| crystal | space group | case | functional | remark | result |
|---|---|---|---|---|---|
| MgLi2I4 | #65 | - | PET-OMAD-S+D3(BJ) (machine-learned potential) | - | bulk modulus 23 GPa |
| AgCu2PTe4 | Aem2 | - | DFT-PBEsol | doubtful: it relaxed to a cell whose proportions differ from the given one's by over 8% | density of states within about 0.4 eV of the Fermi level 0.456 states/eV per atom; energy relative to the I-42m order 50.29 meV/atom |
| AuLiBr2 | #166 | - | DFT (r2SCAN) | - | volume 26.1 Å³/atom |
| NbC2 | #191 | on the lattice of NbB2 | HSEsol | - | density of states within about 0.2 eV of the Fermi level 0.421 states/eV per atom; mean Fermi velocity 9.001 10⁵ m/s |
| Sn2BO3Br | #150 | - | DFT-PBEsol | - | volume 18.9 Å³/atom |
| AgWHf | #129 | - | DFT (r2SCAN) | - | volume 17.9 Å³/atom |
| Ni3Pt2B2 | #12 | - | DFT (r2SCAN) | - | density of states within about 0.2 eV of the Fermi level 0.452 states/eV per atom |
| Pd2SrGeP | #107 | - | DFT-PBEsol | - | theoretical band gap 0.00 eV |
| AgAu3In | C2/c | - | DFT-PBEsol | - | density 15.31 g/cm³; mean distance to the nearest neighbour 2.886 Å; lattice constant a 5.116 Å; lattice constant b 14.54 Å; lattice constant c 5.067 Å; β of the conventional cell 110.5 ° |
| HfSeBr2 | R3m | - | RS-DDH | - | theoretical smallest direct gap 3.499 eV |
| AlScSi2 | #164 | on the lattice of YAlSi2 | PET-OMat-S (machine-learned potential) | - | elastic constant C44 24.20 GPa; Poisson's ratio (Hill average) 0.334; longitudinal speed of sound in a polycrystal 5.634 km/s; transverse speed of sound in a polycrystal 2.810 km/s; elastic Debye temperature 347.6 K |
| CoTa7 | #200 | +0.75% biaxial strain in the (001) plane | DFT (r2SCAN) | - | volume 17.5 Å³/atom |
| SrSiOSe2 | #19 | - | hybrid DFT (HSE06) | doubtful: it includes the strain energy of another functional's geometry | formation energy -1.95 eV/atom |
| V3HgN2 | P63/mmc | - | hybrid DFT (HSE06) | - | theoretical band gap 0.00 eV |
| Al4SnFe5 | #123 | on the lattice of Fe5GaAl4 | DFT-PBEsol | - | net magnetic moment 0.24 μB/atom |
| ordered Cd0.25Hg0.5Zn0.25Te | #82 | -0.8% biaxial strain in the (001) plane | DFT (r2SCAN) | - | volume 33.4 Å³/atom |
| CrNaSe2 | #166 | - | PET-OMat-S (machine-learned potential) | - | formation energy -0.81 eV/atom |
| In3CuAgNi3 | #25 | - | SevenNet-0 (machine-learned potential) | doubtful: it relaxed to a cell whose proportions differ from the given one's by over 8% | formation energy 0.02 eV/atom |
| SnSiTe3 | #162 | - | DFT (LDA) | - | density of states within about 0.2 eV of the Fermi level 0.422 states/eV per atom |
| SnTiHfS6 | #146 | - | HSE06+D3 | - | volume 22.0 Å³/atom |
| ordered TlO3Br0.5Cl0.5 | #160 | - | hybrid DFT (HSE06) | - | elastic constant C33 9.95 GPa; elastic constant C44 6.73 GPa; Poisson's ratio (Hill average) 0.271; longitudinal speed of sound in a polycrystal 2.012 km/s; transverse speed of sound in a polycrystal 1.128 km/s; elastic Debye temperature 139.3 K |
| InSbTe2 | R3m | - | SCAN | - | density of states within about 0.2 eV of the Fermi level 0.064 states/eV per atom |
| ordered CuBS0.5Se1.5 | #1 | - | DFT-PBEsol | - | hole mass (harmonic mean over directions) 0.370 m_e |
| Ir2USi2 | #139 | - | MACE-MPA-0 (machine-learned potential) | - | formation energy -0.78 eV/atom |